Simulation summary

BaGaO(BO3) in P3, trigonal
functional: PBEsol, for one domain at 0 K
magnitude of d_33 along [001]: 72.4 pC/N

YAlSb2O8 in P2/c
functional: HSE
calculated minimum direct band gap: 4.02 eV
crystal density: 6.05 g cm⁻³